Computed values

Within M06-SX, Zn substituting for Cd (site 2 of 7) in MgCd7S4Se4 (P1) (1 in 14) is found to have a theoretical widest band gap in the vicinity of the Fermi level of 2.126 eV and a theoretical gap between the highest occupied and lowest unoccupied levels of 2.126 eV.
Ag at the Ni position in Al9 Cu4 Ni2 (P-3m1) (1 out of 6) was studied in OFR2, where its density of states N(E) averaged over approximately E<sub>F</sub> ± 0.4 eV equals 0.237 states/eV per atom.
hcp elemental tin(11-20) (P6<sub>3</sub>/mmc) (slab thickness = 11.8 Å) was studied in rVV10 (remark: doubtful), where its density of states N(E) averaged over approximately E<sub>F</sub> ± 0.2 eV equals 0.594 states/eV per atom.
Within MACE-MPA-0 (machine-learned potential), Mg1 Ni6 Ti5 (Immm) is found to have an E<sub>form</sub> of -0.36 eV atom⁻¹.
The (110) surface of MgSc2Hf (P4/mmm) (6.8 Å film) was studied in r²SCAN+SOC (remark: doubtful: it includes the strain energy of another functional's geometry), where its surface energy per unit area equals 1.34 J/m2.
Within HSE06@PBE, a two-dimensional crystal of CdCl2-type cadmium dibromide (R-3m) (thickness 1 layer) is found to have an E<sub>vac</sub> − E<sub>CBM</sub> of 3.56 eV.
Pb at the Sb position (6-fold site) in La1 O12 Sb5 (R-3m) (1 out of 10) was studied in PBEsol, where its total spin moment m<sub>s</sub> of the cell equals 0.903 μ_B and its maximum site-projected spin moment equals 0.057 μ_B.
Within HSE06, Al1 Pt23 Rh3 (Imm2) is found to have a density of states N(E) averaged over approximately E<sub>F</sub> ± 0.4 eV of 1.083 states/eV per atom.
Within HSE06, Ga substituting for C (site 1 of 2) in Y2C3N6 (C2/m) (1 in 9) is found to have a unit cell dimension a of 14.34 Å, a b-axis length of 3.748 Å, a cell parameter along the c axis of 5.361 Å, a ⟨d<sub>NN</sub>⟩ (dopant site, 2-fold coordination) of 1.723 Å and a relative variation of the volume per atom of 2.216 %.
Cl6 Li1 Rb1 Te1(11-20) (P312) (slab thickness = 9.9 Å) was studied in PBEsol, where its VBM depth below vacuum equals 6.48 eV.
Within PET-OMat-S (machine-learned potential), Pb at the Sc position (site 1 of 2) in Al1 N6 Sc4 Y1 (Pmmm) (1 out of 8) is found to have an energy of substitution of 6.44 eV.
Within mTASK, a two-dimensional crystal of Se1 Si2 (Cmcm) (3-layer-thick film) is found to have a VBM depth below vacuum of 4.84 eV.
Pt substituting for Ge in Ge2N2O (Cmc21) (1 in 12) was studied in HISS (remark: doubtful: this method may have relaxed the cell to another structure than the given one), where its theoretical widest band gap in the vicinity of the Fermi level equals 2.619 eV and its theoretical gap between the highest occupied and lowest unoccupied levels equals 2.619 eV.
Within PBEsol, Al1 Cu1 Mn1 Pt1(1 1 0) (F-43m) (slab thickness = 6.4 Å) is found to have a ⟨d<sub>NN</sub>⟩ of 2.543 Å, a film thickness t from the outermost nuclear positions of 4.464 Å and a shortest interatomic distance of 2.503 Å.
A neutral O interstitial in Ba3SbO6 (R-3) (30-atom cell) was studied in PBEsol, where its density of states N(E) averaged over approximately E<sub>F</sub> ± 0.4 eV equals 0.544 states/eV per atom.
Mn substituting for Nb in NbPt (P4/mmm) (1 in 16) was studied in PBEsol, where its energy of substitution equals 0.96 eV.
Hf4 Sc1 Zn5(1 1 0) (P4/mmm) (slab thickness = 6.9 Å) was studied in HSE06, where its theoretical energy gap equals 0.00 eV.
Sr at the Ba position in Au2 Ba1 Ca2 (Cmc2<sub>1</sub>) (1 out of 6) was studied in GAM, where its density of states N(E) averaged over approximately E<sub>F</sub> ± 0.4 eV equals 0.693 states/eV per atom.
Ag3 Cu2 (R-3m) was studied in PET-OMat-S (machine-learned potential), where its G<sub>H</sub> equals 29.12 GPa, its Young's modulus (Voigt–Reuss–Hill average) equals 79.81 GPa, its elastic modulus C<sub>11</sub> equals 152.1 GPa, its elastic modulus C<sub>12</sub> equals 85.64 GPa, its elastic modulus C<sub>13</sub> equals 73.00 GPa and its elastic modulus C<sub>33</sub> equals 155.2 GPa.
Ag1 Pd1 Y2(1 1 0) (P4/mmm) (slab thickness = 5.0 Å) was studied in r2SCAN, where its surface energy per unit area equals 1.01 J/m2.
Within r2SCAN, Ga1 In2 Pt1 Zr4 (I4/mmm) is found to have an E<sub>form</sub> of -0.60 eV atom⁻¹.
A neutral Ba monovacancy (next to 2 Br, 2 Sb and 2 Se) in Ba4 Br1 Sb1 Se2 (I4/mmm) (vs. pure elements, 32 atoms/cell) was studied in PET-OMat-S+D3(BJ) (machine-learned potential), where its E<sub>form</sub> equals 3.92 eV.
Within r2SCAN, Al1 Cu1 Hf1 Ir1 (F-43m) is found to have a unit cell dimension a of 6.252 Å, a crystal density of 12.53 g/cc, a ⟨d<sub>NN</sub>⟩ of 2.707 Å and a shortest interatomic distance of 2.707 Å.
Co at the Rh position in C1 Mg1 Ni1 Rh2 (P4/mmm) (1 out of 12) was studied in r2SCAN, where its density of states N(E) averaged over approximately E<sub>F</sub> ± 0.4 eV equals 0.415 states/eV per atom.